{"compound": "beta-Si₃N₄", "space_group": "P6₃/m, hexagonal", "system": "C-vacancy pair (CSi–VN), defect charge +1, at the N position coordinated by 3 silicon atoms at 1.73 Å", "method": "r²SCAN", "remark": "the vacancy's electrons may be shared out unevenly", "Bader charge of N (one atom 1.8 Å from the defect's centre) [e]": -1.85, "Bader charge of N (mean over 2 atoms 1.9 Å from the defect's centre) [e]": -1.81, "Bader charge of Si (one atom 2.4 Å from the defect's centre) [e]": 2.29, "Bader charge of Si (one atom 2.5 Å from the defect's centre) [e]": 2.29, "Bader charge of N (one atom 2.8 Å from the defect's centre) [e]": -2.28, "Bader charge of Si (mean over 2 atoms 2.9 Å from the defect's centre) [e]": 3.07}